Simulation summary

Y3PtZn2 (P-3m1), (10-10) surface, 8.5 Å film; HSE06; workfunction: 3.44 eV
NiMn3 (0001) (P63/mmc), d_slab = 5.9 Å; LDA (remark: doubtful); workfunction: 4.95 eV
NiAgS2 (11-20) (P63/mmc), d_slab = 5.0 Å; r2SCAN; workfunction: 5.28 eV
RhWV2 (1 1 0) (P4/mmm), d_slab = 4.3 Å; vdW-DF2; workfunction: 4.76 eV
Nb4AlB (P4/mcc), (101) surface, 3.9 Å film; HSE06; workfunction: 3.87 eV
Cu2Ni2Ru (10-11) (R-3m), d_slab = 8.8 Å; r2SCAN+SOC; workfunction: 4.69 eV
RuNbZrC (11-20) (P-6m2), d_slab = 4.7 Å; r2SCAN+SOC; workfunction: 3.56 eV
CuCo2Ti3 (1 1 0) (P4/mmm), d_slab = 6.3 Å; r2SCAN (remark: doubtful); workfunction: 4.08 eV
Al12Ti (0 0 1) (Im-3), d_slab = 7.6 Å; PBEsol; workfunction: 4.19 eV
TaVO4 (0 1 0) (P21/c), d_slab = 9.4 Å; LDA; workfunction: 5.33 eV
ZrHf4S4Se6, antimony-on-selenium substitution (site 4 of 6) in a sheet, 16.7% Sb-doped; r2SCAN; workfunction: 5.74 eV
ZnNiHfMg (1 1 0) (F-43m), d_slab = 4.4 Å; r2SCAN+rVV10; workfunction: 4.14 eV